{"formula": "NaLa2TlSe4", "sg": "P2/m", "xc": "WC", "incompressibility [GPa]": 40}